Simulation summary

crystal, space group, theory, theoretical band gap [eV]
NiPd, P-6m2, revPBE, 0.0